Calculated properties

PtPdGeSi (Pmc21), (010) surface, 6.1 Å film | r2SCAN | mean nearest-neighbour distance: 2.422 Å | film thickness measured between the outermost atomic centers: 4.827 Å | min. internuclear distance: 2.362 Å
GeSiN2O (P2_1, no. 4), (100) surface, 9.7 Å thick film | PBE | mean nearest-neighbour distance: 1.691 Å | film thickness measured between the outermost atomic centers: 8.142 Å
Pt2GeCO2 (Pc), (010) surface, 16.2 Å film | PBEsol | mean nearest-neighbour distance: 1.689 Å | film thickness measured between the outermost atomic centers: 16.10 Å | min. internuclear distance: 1.213 Å
Hf2ZrMoPb2 (Immm), (001) surface, 22.7 Å film | PBEsol | mean nearest-neighbour distance: 2.916 Å | film thickness measured between the outermost atomic centers: 20.23 Å | min. internuclear distance: 2.809 Å
HfVO4 (hafnium vanadium oxide) (P2_1/c, no. 14), (001) surface, 10.2 Å thick film | PBEsol | mean nearest-neighbour distance: 1.879 Å | film thickness measured between the outermost atomic centers: 9.060 Å | min. internuclear distance: 1.734 Å
GaAl2Sb3 (gallium aluminum antimonide) (Imm2, no. 44), (100) surface, 4.4 Å thick film | PBEsol | mean nearest-neighbour distance: 2.615 Å | film thickness measured between the outermost atomic centers: 2.768 Å | min. internuclear distance: 2.599 Å
calcium orthostannate (Pbam, no. 55), (010) surface, 4.8 Å thick film | PBEsol | mean nearest-neighbour distance: 2.098 Å | film thickness measured between the outermost atomic centers: 3.519 Å | min. internuclear distance: 2.033 Å
KFeSe2 (potassium iron selenide) (C2/c, no. 15), (001) surface, 5.2 Å thick film | PBE (remark: not the ground state) | mean nearest-neighbour distance: 2.539 Å | film thickness measured between the outermost atomic centers: 3.902 Å | min. internuclear distance: 2.201 Å
Ni3Fe intermetallic (I4/mmm, no. 139), (100) surface, 7.0 Å thick film | PBEsol | mean nearest-neighbour distance: 2.410 Å | film thickness measured between the outermost atomic centers: 5.160 Å | min. internuclear distance: 2.402 Å
FePdNi (Imm2), (010) surface, 3.5 Å film | PBEsol | mean nearest-neighbour distance: 2.401 Å | film thickness measured between the outermost atomic centers: 1.976 Å | min. internuclear distance: 2.347 Å
GeSiCSn (R3m), (11-20) surface, 3.8 Å film | PBE | mean nearest-neighbour distance: 2.016 Å | film thickness measured between the outermost atomic centers: 2.924 Å | min. internuclear distance: 1.792 Å
LiAgF2 (lithium silver fluoride) (R-3m, no. 166), (10-10) surface, 4.3 Å thick film | PBEsol | mean nearest-neighbour distance: 1.892 Å | film thickness measured between the outermost atomic centers: 3.391 Å | min. internuclear distance: 1.729 Å
HfMo intermetallic (Cmmm, no. 65), (010) surface, 7.4 Å thick film | PBE | mean nearest-neighbour distance: 2.758 Å | film thickness measured between the outermost atomic centers: 5.170 Å | min. internuclear distance: 2.697 Å
ScInN2 (Pmmn), (010) surface, 4.5 Å film | LDA | mean nearest-neighbour distance: 2.182 Å | film thickness measured between the outermost atomic centers: 2.375 Å | min. internuclear distance: 2.112 Å
Sn4Te3S3Se2, two-dimensional crystal | PBEsol | mean nearest-neighbour distance: 2.694 Å | vertical height h between the lowest and highest atoms: 3.762 Å | cell parameter a: 3.750 Å | b lattice parameter: 13.44 Å | avg. distance from S to its 3 NNs: 2.594 Å | avg. distance from Te to its 3 NNs: 2.912 Å
CoV2Se4 (cobalt vanadium selenide) (C2/m, no. 12), (010) surface, 6.7 Å thick film | PBEsol | mean nearest-neighbour distance: 2.320 Å | film thickness measured between the outermost atomic centers: 5.446 Å | min. internuclear distance: 2.238 Å
TiRuGe (titanium ruthenium germanide) (P4/nmm, no. 129), (001) surface, 12.1 Å thick film | PBEsol | mean nearest-neighbour distance: 2.580 Å | film thickness measured between the outermost atomic centers: 9.434 Å | min. internuclear distance: 2.559 Å
beta-LiAsSe2, (010) surface, 13.5 Å thick film | PBEsol | mean nearest-neighbour distance: 2.452 Å | film thickness measured between the outermost atomic centers: 10.98 Å | min. internuclear distance: 2.327 Å
VNiF (vanadium nickel fluoride) (R3m, no. 160), (11-20) surface, 3.9 Å thick film | PBE | mean nearest-neighbour distance: 2.125 Å | film thickness measured between the outermost atomic centers: 3.055 Å | min. internuclear distance: 1.974 Å
Li4WO4 (lithium tungsten oxide) (I4/m, no. 87), (101) surface, 8.7 Å thick film | PBEsol | mean nearest-neighbour distance: 1.878 Å | film thickness measured between the outermost atomic centers: 7.519 Å | min. internuclear distance: 1.860 Å
wurtzite lithium chloride, (10-10) surface, 6.8 Å thick film | PBE | mean nearest-neighbour distance: 2.296 Å | film thickness measured between the outermost atomic centers: 4.702 Å | min. internuclear distance: 2.264 Å
lead bromide (Cmce, no. 64), two-dimensional crystal, 1 monolayer | r²SCAN+rVV10 | mean nearest-neighbour distance: 3.045 Å | vertical height h between the lowest and highest atoms: 3.379 Å | cell parameter a: 4.388 Å
cubic lanthanum oxyfluoride (F-43m, no. 216), (110) surface, 4.1 Å thick film | PBE | mean nearest-neighbour distance: 2.295 Å | film thickness measured between the outermost atomic centers: 2.587 Å | min. internuclear distance: 2.217 Å
CoPd, (11-20) film, about 8 Å thick, with Pt for the outermost Pd | PBEsol | mean nearest-neighbour distance: 2.439 Å | vertical height h between the lowest and highest atoms: 6.720 Å | substituent–host nearest-neighbor distance in the film: 2.484 Å